Task: estimate the r2SCAN+rVV10 result for CaGeTe2 (Pm) (remark: the crystal is unstable).
Answer: energy required to release Te as the elemental solid -0.05 eV per Te atom